Calculated properties

[r²SCAN+rVV10] C13H10N2O4 [Pc]: avg. Bader vol. (C) = 10.0 Å3, avg. Bader vol. (H) = 5.4 Å3, avg. Bader vol. (O) = 16.5 Å3, avg. Bader vol. (N) = 10.0 Å3
[r²SCAN+U] MnSiO3 [Pbcn]: avg. Bader vol. (Mn) = 10.6 Å3, avg. Bader vol. (Si) = 2.8 Å3, avg. Bader vol. (O) = 15.0 Å3
[r²SCAN] YbPdP [I4_1md]: avg. Bader vol. (Yb) = 15.5 Å3, avg. Bader vol. (Pd) = 20.7 Å3, avg. Bader vol. (P) = 21.0 Å3
[r²SCAN] RhF4 [Fdd2]: avg. Bader vol. (Rh) = 10.6 Å3, avg. Bader vol. (F) = 13.0 Å3
[r²SCAN] Sc2ZrIr2 [P-3m1]: avg. Bader vol. (Sc) = 11.7 Å3, avg. Bader vol. (Zr) = 14.3 Å3, avg. Bader vol. (Ir) = 30.9 Å3
[r²SCAN] LaAlGe2 [Cmcm]: avg. Bader vol. (La) = 23.8 Å3, avg. Bader vol. (Al) = 9.6 Å3, avg. Bader vol. (Ge) = 28.3 Å3
[r²SCAN] Al8Ge [I4/mmm]: avg. Bader vol. (Al) = 15.3 Å3, avg. Bader vol. (Ge) = 22.5 Å3
[r²SCAN+rVV10] LaYH2I4 [P-6m2]: avg. Bader vol. (La) = 20.5 Å3, avg. Bader vol. (Y) = 15.2 Å3, avg. Bader vol. (H) = 8.8 Å3, avg. Bader vol. (I) = 43.1 Å3
[r²SCAN] Ca2MnN3 [C2/c]: avg. Bader vol. (Ca) = 12.3 Å3, avg. Bader vol. (Mn) = 8.1 Å3, avg. Bader vol. (N) = 15.9 Å3
[r²SCAN] Ni3Cu3Zn [P63/m]: avg. Bader vol. (Ni) = 11.2 Å3, avg. Bader vol. (Cu) = 11.3 Å3, avg. Bader vol. (Zn) = 11.0 Å3
[r²SCAN] VRhIr2 [Cmcm]: avg. Bader vol. (V) = 8.6 Å3, avg. Bader vol. (Rh) = 13.9 Å3, avg. Bader vol. (Ir) = 16.0 Å3
[r²SCAN+rVV10] GeSiS3 [P2_1/c]: avg. Bader vol. (Ge) = 21.6 Å3, avg. Bader vol. (Si) = 5.7 Å3, avg. Bader vol. (S) = 29.4 Å3
[r²SCAN] TaCuGe [Pnma]: avg. Bader vol. (Ta) = 15.2 Å3, avg. Bader vol. (Cu) = 12.3 Å3, avg. Bader vol. (Ge) = 16.2 Å3
[r²SCAN+rVV10] C8H4O4Zn [P2_1/c]: avg. Bader vol. (Zn) = 10.6 Å3, avg. Bader vol. (H) = 6.8 Å3, avg. Bader vol. (C) = 9.2 Å3, avg. Bader vol. (O) = 15.8 Å3
[r²SCAN+U] BiV2O6 [P-1]: avg. Bader vol. (Bi) = 17.2 Å3, avg. Bader vol. (V) = 6.8 Å3, avg. Bader vol. (O) = 13.6 Å3
[r²SCAN] Pd8Cu2Se [Immm]: avg. Bader vol. (Pd) = 15.9 Å3, avg. Bader vol. (Cu) = 11.5 Å3, avg. Bader vol. (Se) = 14.6 Å3
[r²SCAN+U] BaCuO2 [C2/m]: avg. Bader vol. (Ba) = 26.0 Å3, avg. Bader vol. (Cu) = 24.8 Å3, avg. Bader vol. (O) = 18.6 Å3
[r²SCAN] La2MnPd3As4 [P-4m2]: avg. Bader vol. (La) = 22.0 Å3, avg. Bader vol. (Mn) = 13.8 Å3, avg. Bader vol. (Pd) = 19.1 Å3, avg. Bader vol. (As) = 20.9 Å3
[r²SCAN] MgGaAl6 [Amm2]: avg. Bader vol. (Mg) = 5.8 Å3, avg. Bader vol. (Ga) = 22.0 Å3, avg. Bader vol. (Al) = 17.6 Å3
[r²SCAN] tetragonal ZrOS: avg. Bader vol. (Zr) = 10.8 Å3, avg. Bader vol. (O) = 10.2 Å3, avg. Bader vol. (S) = 20.4 Å3
[r²SCAN+rVV10] VSe2 [P-6m2]: avg. Bader vol. (V) = 9.9 Å3, avg. Bader vol. (Se) = 25.9 Å3
[r²SCAN] CaYRu2Si2 [P4mm]: avg. Bader vol. (Ca) = 14.3 Å3, avg. Bader vol. (Y) = 17.9 Å3, avg. Bader vol. (Ru) = 19.9 Å3, avg. Bader vol. (Si) = 22.6 Å3
[r²SCAN] CaSc3Ni8 [R3m]: avg. Bader vol. (Ca) = 11.7 Å3, avg. Bader vol. (Sc) = 10.9 Å3, avg. Bader vol. (Ni) = 15.1 Å3
[r²SCAN] Pd8Ga2P [C2/m]: avg. Bader vol. (Pd) = 16.1 Å3, avg. Bader vol. (Ga) = 11.3 Å3, avg. Bader vol. (P) = 12.2 Å3
[r²SCAN] LaCuAu4Ga2 [R-3m]: avg. Bader vol. (La) = 21.7 Å3, avg. Bader vol. (Cu) = 11.1 Å3, avg. Bader vol. (Au) = 22.6 Å3, avg. Bader vol. (Ga) = 14.7 Å3
[r²SCAN] La2Mg3Ni2Zn [Cm]: avg. Bader vol. (La) = 25.8 Å3, avg. Bader vol. (Mg) = 10.3 Å3, avg. Bader vol. (Ni) = 30.3 Å3, avg. Bader vol. (Zn) = 23.9 Å3
[r²SCAN+rVV10] LiAlH4 [I41/a]: avg. Bader vol. (Li) = 3.7 Å3, avg. Bader vol. (Al) = 5.2 Å3, avg. Bader vol. (H) = 10.9 Å3
[r²SCAN] MnNi4Ga3 [R-3m]: avg. Bader vol. (Mn) = 10.6 Å3, avg. Bader vol. (Ni) = 12.3 Å3, avg. Bader vol. (Ga) = 12.0 Å3
[r²SCAN] La2MgIn2 [C2/m]: avg. Bader vol. (La) = 28.4 Å3, avg. Bader vol. (Mg) = 10.1 Å3, avg. Bader vol. (In) = 42.5 Å3
[r²SCAN] SrPtGa6 [P4/mmm]: avg. Bader vol. (Sr) = 19.0 Å3, avg. Bader vol. (Pt) = 23.7 Å3, avg. Bader vol. (Ga) = 18.8 Å3
[r²SCAN] BaPtV2O8 [P-3]: avg. Bader vol. (Ba) = 24.1 Å3, avg. Bader vol. (Pt) = 12.0 Å3, avg. Bader vol. (V) = 7.7 Å3, avg. Bader vol. (O) = 15.2 Å3
[r²SCAN] Nb2Fe3Ru [P63/mmc]: avg. Bader vol. (Nb) = 14.8 Å3, avg. Bader vol. (Fe) = 12.5 Å3, avg. Bader vol. (Ru) = 17.8 Å3